## amorphous In-Ga-Zn-O (In:Ga:Zn = 1:4:1), Ga atom (neighbours O at 1.93, 1.98, 2.00, 2.08 and 2.18 Å; H at 1.63 Å; nearest metal In at 3.12 Å; 1.63 Å from the defect) at interstitial H (charge -1; as H on metal; nearest metals Ga at 1.6 Å, Ga at 1.6 Å, Ga at 2.5 Å, Ga at 3.1 Å and Ga at 3.3 Å)
r2SCAN results
remark: such values missed their lab check; a learned potential made the glass; usually not the lowest form at this charge; includes a lasting rearrangement of the glass
⁷¹Ga QCC (C_Q): -17.6 MHz
ηQ: 0.62

## N(CH3)2 on NbSi2(10-12) with Si termination and an N precoverage of 5.9 per nm², 1.53 nm² surface supercell
RPBE//rev-vdW-DF2 results
remark: the same calculation in rev-vdW-DF2 missed its lab check on clean surfaces; the surface itself rearranges; the layer has a lower arrangement that the search missed
energy of formation from CH4(g), NH3(g) and H2(g): 1.82 eV
change in adsorption energy relative to the clean surface (positive = weaker binding): 0.07 eV

## bare CoSi2(111), ending in a Si-Co-Si trilayer, ordered monolayer of the phosphonic acid C18H39O3P (R-PO(OH)2 → RPO3H* + ½ H2, R = octadecyl), surface density 4.1 molecules per nm², 2 in each cell
BEEF-vdW on rev-vdW-DF2 geometries results
remark: not checked against measurements; a proton has passed between the heads, so the equation gives their average form; includes a rearrangement of the surface
monolayer formation energy per molecule from the uncoated substrate and the vapor (negative values favorable): -2.88 eV

## polar orthorhombic (Pca21) HfO2 with Sc on 6.25% of the cation sites and V on 6.25% of the cation sites, 0 GPa, Hf28Sc2V2O64 quasirandom supercell, single configuration, single domain, 1-axis on the long axis, 3-axis on the polarization vector as defined from cubic fluorite
PBEsol results
remark: not checked against measurements
e33: -1.65 C m⁻²
e31: -2.60 C m⁻²
e32: -1.94 C m⁻²
e15: 0.26 C m⁻²
e24: 0.56 C m⁻²

## a-In2O3, O atom (of those within 4 Å) whose 1s level changes most at an O vacancy holding one H (charge +1)
HSE06 ΔSCF on r2SCAN geometries results
remark: not checked against measurements; a learned potential made the glass; without the cell's charged background, about 0.2 eV higher per unit of positive charge; some sites include a lasting rearrangement of the glass
average O 1s binding energy shift of 21 sites with respect to the O average in the defect-free film: 0.07 eV
O 1s BE shift vs. the defect-free film's O mean (lowest of 21 sites): -0.42 eV
O 1s BE shift vs. the defect-free film's O mean (highest of 21 sites): 0.76 eV
average O 1s binding energy shift of the 10 O atoms coordinated by 3 In, with respect to the O average in the defect-free film: -0.09 eV
average O 1s binding energy shift of the 11 O atoms coordinated by 4 In, with respect to the O average in the defect-free film: 0.20 eV

## surface-hydroxylated α-Al2O3(0001) with bridge-bonded OH at an areal density of 15.3 nm⁻², band of the O-H stretch of OH bonded to two Al (the lower in wavenumber of 2 such; one mode per cell) at the reacting site before the step O-H* + Si(nPr)Cl3 → O-Si(nPr)Cl2* + HCl, 1.4 nm² supercell
rev-vdW-DF2 results
remark: not checked against measurements
infrared intensity I⊥ (per cell, field perpendicular to the surface plane): 6.2 km/mol

## SiH4 adsorbed on Si-terminated HfSi(210) (axes b < c < a)
rev-vdW-DF2 results
remark: this method missed its lab check on binding energies
Gibbs free energy change on adsorption (harmonic) at 200 °C and 10 Pa: -0.03 eV
Gibbs free energy change on adsorption (harmonic) at 300 °C and 10 Pa: 0.21 eV
Gibbs free energy change on adsorption (harmonic) at 400 °C and 10 Pa: 0.45 eV

## a Si dangling bond (backed by two Si and one O) near the interface of HfSiO4 on Si(001), 0.6 Å into the Si from interface 2, the lower (001) face of Si against HfSiO4, total charge 0, reaction: Si• + HCl → Si-Cl + H
r2SCAN results
remark: one path at one site in one model; the released atom ends up bonded, not free; an end point may not be fully relaxed; not checked against measurements
IS energy referenced to the separated reactants, neutral dangling bond and gas-phase HCl: 0.60 eV

## P42/nmc-phase Hf0.25Zr0.75O2 whose cation sites are 6.25% La and whose O sites are 1.56% vacant, the vacancies compensating the dopant, σ = 0, single SQS configuration, Zr23Hf7La2O63
LDA results
remark: not checked against measurements
mean electronic dielectric constant: 5.44

## amorphous gallium zinc oxide with an atomic Ga:Zn ratio of 1:5, Zn atom (bonded to 5 O; 3.45 Å from the defect) at an O vacancy holding one H (charge +1; as H on metal; the missing O was bonded to 1 Ga and 3 Zn; nearest metals Ga at 1.7 Å, Zn at 2.0 Å, Zn at 2.3 Å, Zn at 2.4 Å and Zn at 3.4 Å)
r2SCAN results
remark: not checked against measurements; a learned potential made the glass; without the cell's charged background, about 0.2 eV higher per unit of positive charge; with the core hole its sign may differ
Zn 1s XPS binding energy shift (initial-state approximation) referenced to the mean of all Zn sites in the defect-free film: -0.41 eV
initial-state Zn 1s core-level binding energy shift relative to the same atom in the defect-free structure: 0.04 eV

## alpha-GaN, complex of Ca at the Ga position and F at the N position, ground-state structure at each charge state q
HSE06 results
remark: a charge isn't stable at this strain; not checked against measurements
CTL (+1/-1) referenced to the valence band edge, cell volume changed hydrostatically by +1.5%: 3.124 eV

## isolated system of one neutral tantalum atom and one neutral lead atom, lowest electronic state identified
scalar-relativistic r2SCAN results
HOMO energy at 0.45 Å: -2.03 eV
HOMO energy at 0.5 Å: -3.63 eV
HOMO energy at 0.6 Å: -3.91 eV
HOMO energy at 0.7 Å: -5.25 eV
HOMO energy at 0.8 Å: -5.10 eV
HOMO energy at 0.9 Å: -4.96 eV